Simulation summary

According to DFT-HSE06, a near-interface V_O–H defect in the m-HfO₂(001)/a-SiO₂ stack (at a depth of 0.7 Å in monoclinic HfO₂ from interface 1) (remark: one site in one model; a metastable level; the passivant doesn't stay bonded at the defect; a nearby site is lower; a lower state of another sort isn't counted; includes a wider rearrangement of the stack; its depth differs with its charge; this method missed its lab check) has a CTL (+3/+2) relative to the m-HfO₂ VBM of 5.10 eV.